PBEsol run on platinum zinc arsenide Pt5ZnAs [No. 123], aluminum replacing arsenic, on 1 of 4 sublattice sites finished: N(E) within ~0.4 eV of E_F = 0.574 states/eV per atom
PBEsol run on cobalt iridium silicide CoIrSi4 [No. 123], platinum replacing iridium, on 1 of 4 sublattice sites finished: N(E) within ~0.4 eV of E_F = 0.300 states/eV per atom
HSEsol run on D03 trimanganese silicide finished: N(E) within ~0.4 eV of E_F = 0.303 states/eV per atom, degree of spin polarisation around E_F = -95.11 %, maximum site-projected spin moment = 1.064 μ_B [experiment: ordered moment = 0.19 μB (DO3, for Mn, A,C site)]
r²SCAN run on strontium tantalum titanium oxide Sr3Ta2TiO9 [No. 164], neutral strontium vacancy defect (site 1 of 2), 45-atom supercell finished: N(E) within ~0.4 eV of E_F = 0.211 states/eV per atom
PBEsol run on SrZn2In [R3m] finished: N(E) within ~0.4 eV of E_F = 0.481 states/eV per atom
r²SCAN+SOC run on nickel zinc boride Ni3Zn2B [No. 12] finished: N(E) within ~0.4 eV of E_F = 0.394 states/eV per atom
r²SCAN run on GeSi6C6Sn [No. 8] finished: N(E) within ~0.4 eV of E_F = 0.073 states/eV per atom
HSE06 run on TiPdNi4 intermetallic [No. 216], neutral titanium antisite on the palladium site, 24-atom supercell finished: N(E) within ~0.4 eV of E_F = 0.521 states/eV per atom
r²SCAN+SOC run on Sc4AuSe3 [P2/c] finished: N(E) within ~0.4 eV of E_F = 0.520 states/eV per atom
LDA run on Si6CGe5 [No. 6], arsenic replacing germanium (site 2 of 5), on 1 of 20 sublattice sites finished: N(E) within ~0.4 eV of E_F = 0.093 states/eV per atom
HSE06 run on scandium palladium arsenide Sc5Pd2As [No. 69], neutral palladium vacancy defect, 32-atom supercell finished: N(E) within ~0.4 eV of E_F = 0.591 states/eV per atom
vdW-DF-cx run on Ta2CS2 (tantalum carbosulfide) [No. 12] finished: N(E) within ~0.4 eV of E_F = 0.256 states/eV per atom
HISS run on lanthanum palladium nickel arsenide La2PdNi3As4 [No. 115], neutral lanthanum vacancy defect, 30-atom supercell finished: N(E) within ~0.4 eV of E_F = 0.394 states/eV per atom
PBEsol run on Al4Sc2As5Se [No. 5] finished: N(E) within ~0.4 eV of E_F = 0.208 states/eV per atom, Voigt–Reuss–Hill shear modulus = 43.40 GPa, Hill Young's modulus E_H = 111.5 GPa, energy relative to the composition-weighted average of Sc6As5Se and Al6As5Se in their C2/m forms = 82.06 meV/atom, Poisson's ratio (Hill) = 0.284, polycrystalline longitudinal elastic wave velocity v_l = 5.505 km/s
r²SCAN run on Zr3Ir4 [R-3], Zn substituting for Ir (14-fold site), 1 in 16 finished: N(E) within ~0.4 eV of E_F = 0.589 states/eV per atom
r²SCAN run on iron cobalt fluoride FeCo2F6 [No. 162], copper replacing cobalt, on 1 of 6 sublattice sites (remark: doubtful: the cells may differ in a second way, such as a distortion that only some of them made, so their differences needn't come from the stated change) finished: N(E) within ~0.4 eV of E_F = 0.432 states/eV per atom, degree of spin polarisation around E_F = -3.62 %
r²SCAN-L run on NbCr [Pm-3m], neutral Cr vacancy, 32-atom cell finished: N(E) within ~0.4 eV of E_F = 1.114 states/eV per atom
r²SCAN run on L12 AgPt3 [No. 221], gallium replacing platinum, x_Ga = 16.7% finished: N(E) within ~0.4 eV of E_F = 0.526 states/eV per atom
PBEsol run on LaFeCN [P4/nmm], Mn substituting for Fe, 1 in 8 finished: N(E) within ~0.4 eV of E_F = 0.421 states/eV per atom, degree of spin polarisation around E_F = -15.57 %, net spin magnetisation per cell = 2.27 μ_B, maximum site-projected spin moment = 0.872 μ_B
r²SCAN run on Ti5Nb2Au intermetallic [No. 139] finished: N(E) within ~0.4 eV of E_F = 1.411 states/eV per atom
r²SCAN run on NbPtSi [Pnma], Cu substituting for Pt, 1 in 8 finished: N(E) within ~0.4 eV of E_F = 0.481 states/eV per atom
GAM run on Ba2AuIn3Al4 intermetallic [No. 115] finished: N(E) within ~0.4 eV of E_F = 0.373 states/eV per atom
r²SCAN run on Mg5Zn [P4/mmm], neutral Mg vacancy (site 2 of 3), 54-atom cell finished: N(E) within ~0.4 eV of E_F = 0.392 states/eV per atom
PBEsol run on Pd5Ag2Au2Sn3 [Imm2] finished: N(E) within ~0.4 eV of E_F = 0.388 states/eV per atom, Voigt–Reuss–Hill shear modulus = 26.28 GPa, Hill Young's modulus E_H = 74.10 GPa, Poisson's ratio (Hill) = 0.410, polycrystalline longitudinal elastic wave velocity v_l = 3.737 km/s, v_t (polycrystal) = 1.461 km/s
r²SCAN+D3(BJ) run on vanadium tungsten tantalum sulfide VW2TaS8 [No. 156] finished: N(E) within ~0.4 eV of E_F = 0.222 states/eV per atom, degree of spin polarisation around E_F = -24.23 %, maximum site-projected spin moment = 0.980 μ_B
r²SCAN+SOC run on palladium gold telluride Pd5Au2Te [No. 12], silver replacing palladium (next to 8 Pd and 4 Te), on 1 of 20 sublattice sites finished: N(E) within ~0.4 eV of E_F = 0.545 states/eV per atom
HISS run on Sc4Cu3Ag3 intermetallic [No. 38] finished: N(E) within ~0.4 eV of E_F = 0.436 states/eV per atom, energy relative to the composition-weighted average of Sc2Ag3 and Sc2Cu3 in their I4/mmm forms = 22.34 meV/atom
vdW-DF3-opt1 run on Sc15BiTe4Se4 [P1] finished: N(E) within ~0.4 eV of E_F = 0.952 states/eV per atom
r²SCAN+SOC run on Ni4CaAsP2 [No. 123] finished: N(E) within ~0.4 eV of E_F = 0.617 states/eV per atom
PBEsol run on La2AgZn3Ga4 [P-4m2], neutral Zn vacancy (5-fold site), 30-atom cell finished: N(E) within ~0.4 eV of E_F = 0.473 states/eV per atom
HISS run on TiNbGaAl [Pmmm], Ge substituting for Ga, 1 in 8 finished: N(E) within ~0.4 eV of E_F = 0.381 states/eV per atom
rev-vdW-DF2 run on La6GeBi2Te3 [No. 12], neutral native bismuth interstitial, 36-atom supercell finished: N(E) within ~0.4 eV of E_F = 0.380 states/eV per atom